DFT results

bare (100)-oriented ZrN surface, ordered monolayer of the thiol C18H38S (R-SH → RS* + ½ H2, R = octadecyl), 3.82 × 10¹⁴ molecules/cm², 2 per cell by rev-vdW-DF2 (remark: not checked against measurements) → per-molecule reaction energy ΔE$_{r}$ (from the uncoated surface and gaseous reactant, ΔE$_{r}$ < 0 favorable) -3.41 eV, SAM formation energy per area vs the unfunctionalized surface and gas-phase precursor (favorable when negative) -13.0 eV/nm², work function of the bare surface 2.73 eV
α-cristobalite SiO$_{2}$ cut along the (101) plane and hydroxylated to 4.9 Q³ Si–OH groups per nm², etch step (*NH)Si(CH3)3 + HF(g) + H2O(g) → *NH2 + H2O(g) + SiF(CH3)3(g) (HF breaking the last Si-N back bond, with H2O as the proton's relay), cell area 1.63 nm² by HSE06-D3(BJ)//r²SCAN+rVV10 with a ωB97M-V cluster correction (remark: not checked against measurements; a proton is already shared or passed in the adsorbed state) → coadsorption energy E$_{coads}$ of both reactant molecules (negative = bound) -1.44 eV
zircon-type ZrSiO$_{4}$, H$_{\mathrm{i}}$ defect, spin state with total moment 1 μB for defect charge 0 and 0 μB for defect charge -1, metastable form of the defect at charge 0 by HSE06 hybrid DFT (remark: one charge is never the lowest (negative U); one vibration describes it poorly; such barriers missed their lab check, and real ones can be far lower) → classical electron capture barrier at charge 0 from the configuration coordinate diagram 0.07 eV, non-radiative electron-capture barrier by Marcus theory, starting from charge state 0 0.10 eV, classical hole-capture energy barrier from the crossing of the configuration-coordinate curves, initial charge -1 0.55 eV, hole capture barrier from Marcus theory (initial charge state -1) 0.16 eV
reactant complex of the gas-phase abstraction Rh(C2H4)2(acac) + NH2 → Rh(CH3C(O)CHC(CH2)O)(C2H4)2 + NH3, doublet; acac: acetylacetonate by ωB97X-D3(BJ) → ΔS(298 K, 1 bar) relative to separated reactants -144.9 J/(mol K), rhodium–nitrogen interatomic distance for the additional bond joining the reactants 2.18 angstrom, Mayer bond order (MBO) of the additional Rh–N bond linking the reactants 0.85, Hirshfeld group charge Q of the atoms originating from the first reactant 0.26 e, total spin population on the atoms of the first reactant 0.66